Q: What does rev-vdW-DF2//r2SCAN+rVV10 give for the reaction Ti(NMe2)4 → Ti(NMe2)3* + NMe2* (dissociative adsorption) on bare InAs(110) facet (surface cell area 1.57 nm²) (remark: r2SCAN+rVV10 missed its lab check on barriers; a higher saddle may lie on the way; the saddle covers only a later part of the step; the saddle covers only part of the step)?
A: The reverse reaction barrier is 0.12 eV.

Q: What does r2SCAN-D4//ωB97X-D3(BJ) give for the gas-phase electron-impact dissociative ionization NbCl₅(C₂H₄) + e⁻ → Cl⁺ + NbCl₄(C₂H₄) + 2e⁻ (remark: not checked against measurements)?
A: The thermochemical threshold at 0 K is 16.05 eV.

Task: estimate the harmonic transition-state theory on RPBE//rev-vdW-DF2 result for *O₃ → *O₂ + *O on Rh(211) predosed with oxygen to 7.5 atoms nm⁻² (1.07 nm² surface supercell) (remark: a stray imaginary mode, so a lower structure may lie near; an adsorbed state may be short-lived; it may split as it lands; the layer rearranges into a higher form than its reference, and a lower one may exist; no saddle, as the path falls straight to the products).
Answer: 200 °C forward rate constant, log10(k/s⁻¹) 11.7, 300 °C forward rate constant, log10(k/s⁻¹) 11.8 and 400 °C forward rate constant, log10(k/s⁻¹) 11.9

Q: What does r2SCAN + T-matrix give for erbium replacing gallium in β-Ga₂O₃ [C2/m] (uncharged, at the octahedral gallium position) (remark: not checked against measurements)?
A: The lowest resonance frequency of phonon scattering from scattering phase shifts, sharp and broad resonances alike is 2.0 THz.

Task: estimate the DFT-HSE06 result for Sr on Hf's site next to interstitial Cu in monoclinic HfO2 [P21/c] (in its lowest form at each charge) (remark: not checked against measurements).
Answer: relaxation volume in charge state +1 with the Fermi level at the valence band maximum 20.0 Å³, relaxation volume in charge state +1 with the Fermi level at the conduction band minimum 20.1 Å³, change in formation energy per unit tensile biaxial strain in the (001) plane for charge state +1 with the Fermi level at the valence band maximum -392 meV/% and rate of change of formation energy with axial tensile strain, stress applied along [100] only, charge +1, electron chemical potential at the valence band maximum -193 meV/%

Task: estimate the HSE06-D3(BJ)//r2SCAN+rVV10 result for the reaction AlCl2* → AlCl* + Cl* (decomposition of an adsorbed fragment; the group's Cl moves to a surface Si atom that is three or more bonds from its site) at neighbouring atoms of two dimers in one row (Si-AlCl2 and Si-Cl) on otherwise clean Si(001)-2×1 (2.36 nm² surface cell) (remark: r2SCAN+rVV10 missed its lab check on barriers; a higher saddle may lie on the way; the surface rearranged as it relaxed).
Answer: reaction barrier 0.17 eV, reverse barrier height 0.10 eV and overall activation energy (maximum energy increase from any state to any later state) 0.52 eV

Q: What does RPBE//r2SCAN+rVV10 give for the reaction F(g) → F(surface) on W(110), with half a layer of O in threefold hollows (2×1), after adsorbing 3.5 F per nm² (1.13 nm² cell) (remark: r2SCAN+rVV10 missed its lab check)?
A: The avg. reaction energy, zero to current coverage is -4.30 eV.

Q: What does DFT-PBEsol give for the band of the antisymmetric Si-N stretch of N bonded to Hf and two Si (one mode per cell) at the reacting site before the step N-H* + N-Hf(NH2)3* → (N)2Hf(NH2)2* + NH3 (earlier: HfCl4 binds at N-H and loses Cl as HCl, then NH3 replaces the grafted group's Cl with NH2, releasing HCl (three times)) on β-phase Si₃N₄ (0001) surface with areal densities of 6.0 NH₂/nm² and 6.0 NH/nm² (1.5 nm² supercell) (remark: not checked against measurements; rough, from few k-points)?
A: The in-plane infrared intensity Ix + Iy per cell is 850 km/mol.